Computed values

Crystal & Symmetry & System & Theory & Remark & Result \\
\hline
ordered AlSb$_{0.75}$As$_{0.25}$ & P$\bar{4}$3m & interstitial palladium atom, chemically ordered alloy, growth conditions giving the lowest formation energy, Δμ(Pd) = -1.36 eV with respect to elemental Pd & r2SCAN+rVV10 with HSE06 band edges & a lower state may be missing; the defect may not keep this charge in a larger cell; not checked against measurements & formation energy (charge -1, Fermi level at VBM) 3.58 eV \\
the first transition state in the aqueous oxidation of the Si-Ge bond of SiH(GeH3)2-GeH3 (a cluster model of SiGe) by H2O2 with F⁻ & - & 3 further explicit waters, etchant at 1 mol/L, its parts already together, multistep oxidation; at this point: Si-O forms and 2 H transfers & ωB97M-V/SMD//B3LYP-D4 & - & Wiberg bond index (WBI) for the Si-Ge bond to the departing group 0.97; IAO partial charge of the central Si 0.30 e; partial charge on the leaving germanium from intrinsic atomic orbital analysis 0.22 e; Wiberg bond index (WBI) for the incipient Si–O bond 0.17 \\
hydroxylated alpha-phase Al$_{2}$O$_{3}$ (0001) with 15.3 × 10¹⁴ bridging OH groups per cm² & - & C atom (in C4H10AlO4; bonded to 3 H and C; one of 2 alike) of the adsorbed product of the step O-AlMe(OiPr)* + O3 → O-AlMe(OCMe2-OOOH)* (earlier: AlMe2(OiPr) monomer binds at O-H and loses Me as CH4), adsorbate coverage of 0.73 per nm² & r2SCAN ΔSCF on r2SCAN+rVV10 geometries & not checked against measurements; the product may have lower forms & ΔE$_{B}$(C 1s) vs. C bonded to 3 H and C in AlMe2(OiPr)(g) -1.26 eV; initial-state part of the C 1s shift (relative to C bonded to 3 H and C in gaseous AlMe2(OiPr)) -0.46 eV; screening (final-state) part of the C 1s binding-energy shift vs. C bonded to 3 H and C in gas-phase dimethylaluminum isopropoxide -0.80 eV \\
low quartz SiO$_{2}$(10$\bar{1}$0) with 7.6 vicinal silanols per square nanometre & - & etch step (*O)2SiF2 + HF(g) → (*O)SiF3 + *OH (HF breaking the Si-O back bond, with a neighbouring group of the surface as the proton's relay; once the site has reacted with 1 HF), computational cell spanning 1.31 nm² in the surface plane & HSE06-D3(BJ)//r2SCAN+rVV10 & r2SCAN+rVV10 missed its lab check on barriers & intrinsic activation barrier (referenced to the adsorbed reactants) 1.36 eV; energy of the transition state with respect to the infinitely separated reactants 0.66 eV; activation energy of the reverse reaction 1.03 eV \\
non-crystalline Ga-Zn oxide of metal composition Ga:Zn = 1:1 & - & O atom (bonded to 2 Ga and 2 Zn; 2.65 Å from the defect) at interstitial H (charge +1; as a hydroxyl; nearest metals Ga at 2.4 Å, Zn at 2.6 Å, Zn at 2.6 Å, Ga at 2.6 Å and Zn at 2.7 Å) & HSE06 on r2SCAN geometries & such values missed their lab check; a learned potential made the glass; the sign means little, as η is near 1 & oxygen-17 quadrupolar coupling C_Q -3.35 MHz \\
missing oxygen atom near the interface of o-Hf$_{0.5}$Zr$_{0.5}$O$_{2}$(100) on a-Al$_{2}$O$_{3}$ & - & 0.7 Å from interface 1 in a-Al$_{2}$O$_{3}$, coordinated by 2 Al and 1 Hf & HSE & one site in one model; this method missed its lab check & a$_{iso}$ (177Hf, atom with the most spin, q = +1) 152.9 MHz \\
ordered Hf$_{0.5}$Zr$_{0.5}$O$_{2}$ & Pc & tantalum on the hafnium site neighboring gallium on the hafnium site, polar orthorhombic phase, Hf and Zr in alternate (001) planes, charge +1, spin 1/2, about C1 symmetry, nucleus: O with 2 Hf at 2.03 to 2.23 Å and 1 Zr at 2.15 Å, 2.61 Å from the atom with the most spin & HSE & a lower, rearranged state exists & isotropic hyperfine parameter a for ¹⁷O -15.0 MHz; anisotropic part b of the ¹⁷O hyperfine interaction (A∥ = a$_{iso}$ + 2b) -13.5 MHz; ¹⁷O nuclear quadrupole coupling e²Qq/h 1.89 MHz; η 0.69; atomic spin population (Voronoi partitioning) 0.076 electrons; integrated s spin density inside the atomic PAW sphere 0.002 electrons \\
4H-silicon carbide & - & scandium on the silicon site neighboring fluorine on the carbon site, 4H polytype, charge +2, C1 symmetry, atom: the defect's F, with 2 Si and 1 Sc as neighbours & HSE06 at r2SCAN's lattice & - & Einstein frequency along the stiffest axis (all other atoms fixed) 417 cm-1 \\
CH$_{2}$ adsorbed on the Mo(110) surface precovered with 10.7 × 10^14 F atoms/cm² & - & 1.12 nm² of surface per periodic cell & rev-vdW-DF2 & this method missed its lab check on clean surfaces; the layer rearranges into a higher form than its reference, and a lower one may exist; the layer has a lower arrangement that the search missed & E$_{f}$ (vs. CH$_{4}$(g), H$_{2}$(g)) 0.41 eV; weakening of adsorption relative to the clean surface (positive if weaker) 0.16 eV \\
amorphous In-Ga-Zn oxide (In:Ga:Zn = 2:1:2) & - & In atom (bonded to 5 O; 3.87 Å from the defect) at an O vacancy holding one H (charge -1; as H on metal; the missing O was bonded to 1 Ga and 3 Zn; nearest metals Zn at 1.7 Å, Ga at 2.1 Å, Zn at 2.5 Å, Zn at 2.8 Å and In at 2.8 Å) & HSE06 on r2SCAN geometries & such values missed their lab check, which had only other elements; a learned potential made the glass; it may ionize in a larger cell; metals trap two of the electrons, and in HSE06 such forms are almost never as stable as charge +1 & ¹¹⁵In C_Q -136 MHz \\
Ge(100)-(2×1):H with one H per dimer atom & - & etch step (*Ge)2(*GeH)GeH + HF(g) + H2O(g) → (*Ge)2GeHF + *GeH2 + H2O(g) (HF breaking the Ge-Ge dimer bond, with H2O as the proton's relay), computational cell spanning 1.28 nm² in the surface plane & transition-state theory on HSE06-D3(BJ)//r2SCAN+rVV10 with a ωB97M-V cluster correction & r2SCAN+rVV10 missed its lab check on barriers & log10 of the rate constant in s⁻¹ for reaction from the adsorbed state at 25 °C -13.9; log10 of the rate constant in s⁻¹ for reaction from the adsorbed state at 250 °C -2.5; log10 of the rate constant in s⁻¹ for reaction from the adsorbed state at 600 °C 3.5 \\
interstitial O atom near the interface of Al$_{2}$SiO$_{5}$ with GaN(0001) & - & interface 2: N-polar GaN (000$\bar{1}$) vs. amorphous Al$_{2}$SiO$_{5}$, site 4.6 Å inside the Al$_{2}$SiO$_{5}$, bonded to 2 Al + 1 O when charged 0, to 2 Al when charged -2 & HSE & one site in one model; includes a wider rearrangement of the stack; the defect moves or rebonds away from this site; its depth differs with its charge; this method missed its lab check; includes rebonding & mass-weighted displacement ΔQ between charge states 0 and -2 21.6 amu^½ Å \\
monoclinic zirconia & - & gold on the zirconium site, charge -1, atom: O with 3 Zr at 2.05 to 2.18 Å, 3.0 Å from the defect & HSE06 ΔSCF on r2SCAN geometries & such values missed their lab check & O 1s core-level shift relative to the same site in the perfect crystal -0.98 eV; O 1s binding energy minus its site-averaged value in the defect-free lattice -0.73 eV \\
wurtzite AlN & P63mc & Mn on Al's site, charge +1, spin 3/2, about Cs symmetry, nucleus: Al with 4 N at 1.87 to 1.94 Å, 3.13 Å from the atom with the most spin & HSE & the isotropic part lacks core polarization & ²⁷Al principal hyperfine constant A$_{ii}$ (smallest in magnitude) 3.85 MHz; intermediate-magnitude principal value of the ²⁷Al hyperfine tensor 3.96 MHz; largest-magnitude principal value of the ²⁷Al hyperfine tensor 6.38 MHz \\
polar orthorhombic (Pca21) HfO2 with La on 6.25% of the cation sites and compensating vacancies on 1.56% of the O sites, with the dopants filling adjacent cation planes in turn, normal to the polar phase's b axis & - & stress-free, Hf30La2O63 cell, uniform polarization reversal with the polar and spacer layers swapping roles & r2SCAN+rVV10 & this method missed its lab check; another path to the same state is lower; real films switch at far lower fields & homogeneous-switching coercive field from the path's steepest slope, forward 17.9 MV/cm; intrinsic coercive field for backward switching, from the steepest slope of the energy path 14.8 MV/cm \\
Al (aluminum) & Fm$\bar{3}$m & I at a vacancy trap site & RPBE on rescaled r2SCAN geometries & not checked against measurements; the small cell strains the interstitial, raising its energy & log10 of the vacancy concentration per host atom required to trap 50% of the I at 100 °C -43.5; log10 of the vacancy concentration per host atom required to trap 50% of the I at 400 °C -23.6; log10 of the vacancy concentration per host atom required to trap 50% of the I at 800 °C -14.4 \\
Rh$_{2}$Si & Pnma & Co$_{2}$Si-type phase, cell edges b < a < c, stretched along [001] with zero transverse and shear stresses & r²SCAN & - & small-strain Young's modulus 159 GPa \\
VC (vanadium carbide) & Fm$\bar{3}$m & bound F–vacancy pair, with the vacancy on the V site,, F at V vacancy, 5 V and 10 C neighbours, host C displaced off lattice sites, vacancy formation included, F$_{2}$ gas and elemental V references & PBEsol on rescaled r2SCAN geometries & not checked against measurements; run without spin, though r2SCAN would give the crystal moments & heat of solution without zero-point correction 1.09 eV; solution energy with zero-point vibrational energy (ZPVE) evaluated at the r2SCAN level 1.11 eV \\
pristine (010) facet of β-phase Ga$_{2}$O$_{3}$ & - & surface O atom (bonded to H and 2 Ga; level with the adsorbate-free surface's top heavy atom) beside reacted H2 (split into H (on Ga) and H (on O)), adsorbate coverage of 0.73 per nm² & HSE06 ΔSCF on r2SCAN+rVV10 geometries & its lab check passed, but had no case like this; the surface is metastable, as it has a lower form; other products may be lower & O 1s core ionization energy (relative to the vacuum level of the surface with no adsorbate, calibrated using one experimental peak) 538.32 eV; O 1s CLS relative to the substrate component 2.02 eV \\
amorphous Ga-Zn oxide (Ga:Zn = 1:2) & - & Zn atom (bonded to 5 O; 3.77 Å from the defect) at interstitial H (charge -1; as H on metal; nearest metals Zn at 1.6 Å, Zn at 1.7 Å, Zn at 2.0 Å, Zn at 2.7 Å and Zn at 3.4 Å) & r²SCAN & such values missed their lab check; a learned potential made the glass; usually not the lowest form at this charge & electric quadrupole interaction constant C_Q(⁶⁷Zn) 7.5 MHz; quadrupole asymmetry parameter η 0.59 \\
Ti-substituted Pca2₁ Hf$_{0.5}$Zr$_{0.5}$O$_{2}$, 12.5% of cation sites & - & (001) film, +2% biaxial strain, Hf$_{14}$Zr$_{14}$Ti$_{4}$O$_{64}$ SQS cell, homogeneous polarization switching with polar and spacer layers interchanged & GGA-PBEsol & the same calculation in r2SCAN+rVV10 missed its lab check; real films switch at far lower fields & homogeneous-switching coercive field from the path's steepest slope, forward 34.7 MV/cm; intrinsic coercive field for backward switching, from the steepest slope of the energy path 24.2 MV/cm \\
W on Ga's site with added H near the interface of amorphous Al2O3 on β-Ga2O3(-201) & - & 0.3 Å into the β-Ga2O3 from interface 1 & r²SCAN & one site in one model; a metastable level in HSE06; the passivant doesn't stay bonded at the defect; not checked against measurements & thermodynamic transition level ε(+3/+2) relative to the β-Ga$_{2}$O$_{3}$ VBM 2.66 eV; thermodynamic transition level ε(+2/+1) relative to the β-Ga$_{2}$O$_{3}$ VBM 2.21 eV \\
a-InGaZnO$_{4}$ (cooling rate 3 K/ps) & - & interstitial H (charge 0; as H on metal; nearest metals Zn at 1.8 Å, Zn at 1.9 Å, Ga at 2.5 Å, Zn at 2.8 Å and Ga at 3.2 Å) & HSE & not checked against measurements; a learned potential made the glass; the structure isn't a minimum in HSE06 & negative-U indicator E(q) − [E(q+1) + E(q−1)]/2, positive if this form is never stable, counting only the hydride at -1 1.97 eV \\
the reaction Co(iPr-dad)2* → Co(iPr-dad)* + iPr-dad* on Co/Si-terminated CoSi(100) precovered with 0.6 iPr-dad per nm² & - & 1.56 nm² cell, iPr-dad: 1,4-diisopropyl-1,4-diazabutadiene & harmonic transition-state theory on rev-vdW-DF2 & this method missed its lab check on clean surfaces' barriers; close to its periodic image, so may depend on the cell's size; a lower path may have been missed; only an estimate, as no saddle converged; may be too fast, as any rise to the separated fragments isn't counted & log10 of the forward rate constant in s⁻¹ at 200 °C -6.8; log10 of the forward rate constant in s⁻¹ at 300 °C -3.6; log10 of the forward rate constant in s⁻¹ at 400 °C -1.3 \\
wurtzite gallium nitride & - & phosphorus on the nitrogen site neighboring iron on the gallium site, charge +1, spin 2, about C3v symmetry, nucleus: Fe with 3 N at 1.91 Å and 1 P at 2.22 Å, part of the defect and with the most spin & HSE & transition-metal guests' couplings missed their lab check; may be spin-contaminated; the orbital term is left out, and may be large & smallest-magnitude eigenvalue of the iron-57 hyperfine A-tensor -7.70 MHz; principal value of A(⁵⁷Fe) with the middle absolute value -7.70 MHz; largest-magnitude principal value of the ⁵⁷Fe hyperfine tensor -16.8 MHz; ⁵⁷Fe Fermi contact hyperfine term due to core spin polarization -30.0 MHz \\
hafnon (hafnium silicate) & - & titanium on the hafnium site neighboring aluminum on the silicon site, charge +2, spin 3/2, about C1 symmetry, nucleus: Ti with 7 O at 1.93 to 2.30 Å, part of the defect, 4.64 Å from the atom with the most spin & PBEsol on HSE06 geometries & transition-metal guests' couplings missed their lab check; the orbital term is left out, and may be large & A$_{dip}$(⁴⁷Ti) (A∥ = A$_{iso}$ + 2A_dip) 0.03 MHz \\
isolated Ti adatom at the B-type step (triangular microfacet) on Mg(0001) & - & - & RPBE & the same calculation in r2SCAN+rVV10 missed its lab check on metal adatoms; the adatom is metastable, as it's lower once it enters or rearranges the surface & adsorption energy at the step foot, relative to the free atom (negative = bound) -2.758 eV \\
amorphous In-Ga-Zn-O (In:Ga:Zn = 1:4:1) & - & O atom (bonded to 2 Ga and 1 Zn; 2.88 Å from the defect) at interstitial H (charge -1; as H on metal; nearest metals Ga at 1.6 Å, Zn at 2.4 Å, Ga at 2.8 Å, Zn at 2.9 Å and Ga at 3.0 Å) & LAK on r2SCAN geometries & such values missed their lab check; a learned potential made the glass; usually not the lowest form at this charge & oxygen-17 quadrupolar coupling C_Q 4.81 MHz \\
h-boron nitride & - & boron-site vacancy neighboring silicon on the boron site, using measured cell parameters, net charge 0 & r²SCAN & such values missed their lab check, which had only other elements & B 1s binding energy shift relative to defect-free bulk in the initial-state approximation (single atom 2.2 Å from the defect centre) -0.69 eV; B 1s binding energy shift relative to defect-free bulk in the initial-state approximation (single atom 2.3 Å from the defect centre) -0.32 eV; B 1s binding energy shift relative to defect-free bulk in the initial-state approximation (single atom 3.0 Å from the defect centre) 0.45 eV; B 1s binding energy shift relative to defect-free bulk in the initial-state approximation (single atom 3.3 Å from the defect centre) -0.14 eV; boron 1s initial-state core-level shift (CLS) in binding energy with respect to the pristine crystal, for the one atom with the lower value among 2 inequivalent types 3.4 Å from the center of the defect 0.33 eV; initial-state B 1s core-level binding energy shift relative to the pristine crystal for an atom 3.4 Å from the defect center (higher value of 2 inequivalent site types at that distance) 0.39 eV \\
ZrO$_{2}$:(Y,Mo) in the polar Pca2₁ phase, on 6.25% and 3.12% of cation sites respectively & - & stress-free, Zr$_{29}$Y$_{2}$MoO$_{64}$ SQS supercell, one configuration & GGA-PBEsol & - & mean strain-clamped static permittivity, electronic plus ionic 27.8; ε$_{a}$ at fixed strain (static, long axis) 23.4; low-frequency dielectric constant along [010], clamped cell 30.7; κ along the polar axis c (static, fixed strain) 29.5 \\
non-crystalline In-Ga oxide of metal composition In:Ga = 3:1 & - & O atom (bonded to 4 In; 3.56 Å from the defect) at an O vacancy (charge +2; the missing O was bonded to 3 In and 1 Ga; nearest metals In at 2.1 Å, In at 2.2 Å, In at 2.6 Å, Ga at 2.6 Å and In at 3.6 Å) & r²SCAN & not checked against measurements; a learned potential made the glass; without the cell's charged background, about 0.2 eV higher per unit of positive charge; with the core hole its sign may differ & O 1s BE shift (initial state only) vs. mean O BE of the defect-free film -0.03 eV; initial-state ΔBE(O 1s) vs. the same atom without the defect 0.16 eV \\
Co segregant at the O-terminated Ir(111)/SiO$_{2}$(0001) coincidence interface (SiO$_{2}$ as α-quartz) & - & one solute per 0.83 nm² of interface, lattice-matched at 13:4 surface cells with a 13.9° twist, mismatch strain of -0.4% and -0.4% taken up by SiO$_{2}$ & r²SCAN & not checked against measurements; an idealized interface, with no sites tried inside the SiO2; the partner has distorted & lowest segregation energy, referenced to a substitutional site in bulk Ir (negative values favour segregation) -1.34 eV \\